{"formula": "Y3CuZn2", "sg": "P-3m1", "case": "using the Y3AuZn2 cell parameters", "xc": "SOGGA", "density of states within about 0.2 eV of the Fermi energy [states/eV per atom]": 1.032}
{"formula": "Ga2SbSe", "sg": "C2/m", "xc": "vdW-DF-cx", "density of states within about 0.4 eV of the Fermi energy [states/eV per atom]": 0.378}